Computed values

crystal  space group  case  theory  remark  result
AlIn2F6  C2/m  -  r²SCAN+D4  -  volume 14 Å³/atom
BiTl2Na2Cs2Sb  Pm  -  HSEsol  doubtful: it includes the strain energy of another functional's geometry  energy of mixing from CsNaTlBi and CsNaTlSb in the R3m structure 0.709 meV/atom
Cd2MgZn5Te8  Cm  -  HSE  -  density 5.337 g/cm³; mean distance to the nearest neighbour 2.689 Å; lattice constant a 12.57 Å; lattice constant b 8.876 Å; lattice constant c 8.907 Å; β of the conventional cell 90.02 °
Ba2AuIn4Ge3  P-4m2  -  r²SCAN  -  density of states within about 0.4 eV of the Fermi level 0.361 states/eV per atom
(010)-oriented Cu2NiSc3 surface  Cmmm  20.2 Å film  r²SCAN+rVV10  -  density of states within about 0.2 eV of the Fermi level 0.724 states/eV per atom
TaW6  I4/mmm  (001) surface, 11.1 Å film  GGA-PBEsol  -  density of states within about 0.2 eV of the Fermi level 1.005 states/eV per atom
ScWO4  Cmmm  (010) surface, 13.9 Å film  GGA-PBEsol  -  surface energy 0.6 J/m2
Ni2RhSc3Ge3  Amm2  -  PET-OMat-S (machine-learned potential)  -  volume 16 Å³/atom